r2SCAN+rVV10 predicts that Ba2Ca2P2O (I4/mmm) has a VB1–VB2 splitting of 0.00 eV.
r²SCAN gives AgSn₄ intermetallic (#125) an average interband ε₂ between 800 and 2500 nm of 67.
Measurements on Y4Si2O7S3 (phase not stated) find a density of 4.451 g/cm³ (100 K, from X-ray cell). r²SCAN predicts that Y₄Si₂O₇S₃ (#141) has a D_calc of 4.43 g/cm^3.
r²SCAN gives Hf3C2O (C2/m) an interband imaginary permittivity ε″ at 0.5 eV of 48, an interband imaginary permittivity ε″ at 0.75 eV of 31, an interband imaginary permittivity ε″ at 1 eV of 34, an interband imaginary permittivity ε″ at 1.25 eV of 25, an interband imaginary permittivity ε″ at 1.5 eV of 12 and an interband imaginary permittivity ε″ at 2 eV of 7.4.
r2SCAN+rVV10 gives copper aluminum telluride (Cu₃AlTe₄) (#121) an enthalpy of formation of -0.22 eV atom⁻¹.
r2SCAN+rVV10 predicts that SrLaAsTe (#160) has a ∂Eg/∂p of -46.1 meV/GPa, a calculated band gap volume deformation potential of 2.31 eV, a calculated change in the smallest direct energy gap per unit volumetric strain of 2.24 eV and a bulk modulus B of 50.1 GPa.
r²SCAN gives rhodium hafnium silicide (Rh₂HfSi) (#63) a calculated bandgap of 0.00 eV.
r²SCAN gives Pt₃Ag intermetallic (#166) an enthalpy of formation of -0.01 eV atom⁻¹.
r2SCAN+rVV10 shifted to the HSE06 gap predicts that NaCeAgSe3 (P21/m) has a static index of refraction (electronic only) of 2.85, an optical permittivity ε_opt of 8.12, a 589 nm refractive index of 3.39, an optical birefringence (λ → ∞) of 0.269, a Δn at 589 nm of 0.499 and a photon energy at which the direct absorption coefficient reaches 1 μm⁻¹ of 1.12 eV.
r²SCAN gives Ti₅Cu₂Ga₅ intermetallic (#12) a Vzz at the Cu nucleus of 2.01 ×10²¹ V/m², an asymmetry parameter of the electric field gradient at Cu of 0.41, a modulus of the copper nuclear quadrupole coupling e²Qq/h of 10.7 MHz and a highest pure quadrupole resonance frequency of copper of 5.49 MHz.
r2SCAN+rVV10 shifted to the HSE06 gap predicts that Na2CaRuCl8 (P2/m) has a static index of refraction (electronic only) of 1.92, an optical permittivity ε_opt of 3.68, a 589 nm refractive index of 2.29, an optical birefringence (λ → ∞) of 0.102, a Δn at 589 nm of 0.808 and a photon energy at which the direct absorption coefficient reaches 1 μm⁻¹ of 2.05 eV.
r²SCAN predicts that Zn3Al2S6 (R3) has a mean net atomic charge of Zn from Bader analysis of 0.96 e, a mean net atomic charge of Al from Bader analysis of 2.35 e and a mean net atomic charge of S from Bader analysis of -1.26 e.
r²SCAN gives strontium calcium titanium oxide (SrCa₃Ti₄O₁₂) (#6) a C11 of 281 GPa, a C12 of 111 GPa, a C13 of 95.5 GPa, a C22 of 274 GPa, a C23 of 109 GPa and a C33 of 268 GPa.
r²SCAN predicts that zirconium pyroarsenate (ZrAs₂O₇) (#15) has a Vzz at the Zr nucleus of 3.33 ×10²¹ V/m², an asymmetry parameter of the electric field gradient at Zr of 0.61, a modulus of the zirconium nuclear quadrupole coupling e²Qq/h of 14.2 MHz, a highest pure quadrupole resonance frequency of zirconium of 4.00 MHz, a Vzz at the As nucleus of 10.1 ×10²¹ V/m² and an asymmetry parameter of the electric field gradient at As of 0.14.
r2SCAN+rVV10 gives KPbSnCl5 (C2/c) a Vzz at the Sn nucleus of -9.47 ×10²¹ V/m² and an asymmetry parameter of the electric field gradient at Sn of 0.40.
r²SCAN gives Y₃Ru₃Zn₈ intermetallic (#71) an interband imaginary permittivity ε″ at 3 eV of 9.3 and an interband imaginary permittivity ε″ at 5 eV of 7.0.